DFT results

[r2SCAN] TiCu8Zn2 in C2/m, No. 12: spectral width of the hyperbolic regime = 0.00 eV, mean interband ε″ (800–2500 nm) = 50
[r2SCAN] Ba3F8 in Cm, No. 8: total magnetic moment per atom = 0.18 μB/atom
[r2SCAN] tin(IV) pyrophosphate in P-1, No. 2: Sn 5s electron count per atom (filled states) = 0.6, occupied Sn 5s band center relative to the valence band maximum = -8.11 eV, Sn 5p electron count per atom (filled states) = 0.9, occupied Sn 5p band center relative to the valence band maximum = -5.47 eV, P 3p electron count per atom (filled states) = 1.1, occupied P 3p band center relative to the valence band maximum = -5.17 eV
[r2SCAN] BaAu2GeS4 in C222_1, No. 20: me* = 0.36 mₑ
[r2SCAN] Ti3MnIr4 in P4/mmm, No. 123: Ti 3d electron count per atom (filled states) = 2.8, occupied Ti 3d band centre relative to EF = -3.38 eV, Mn 3d electron count per atom (filled states) = 5.5, occupied Mn 3d band centre relative to EF = -3.36 eV, Ir 5d electron count per atom (filled states) = 8.0, occupied Ir 5d band centre relative to EF = -3.92 eV
[r²SCAN+U+rVV10] KFeRhCl6 in P312, No. 149: ΔEf = -1.27 eV atom⁻¹
[r²SCAN+rVV10] La4GaNTe in Cmcm, No. 63: mean Bader atomic volume of lanthanum = 25.3 Å3, mean Bader atomic volume of gallium = 40.2 Å3, mean Bader atomic volume of nitrogen = 14.4 Å3, mean Bader atomic volume of tellurium = 42.1 Å3
[r2SCAN] Na2Li2B2O5 in Cmcm, No. 63: average partial charge on sodium by Bader partitioning = 0.88 e, average partial charge on lithium by Bader partitioning = 0.89 e, average partial charge on boron by Bader partitioning = 2.40 e, average partial charge on oxygen by Bader partitioning = -1.67 e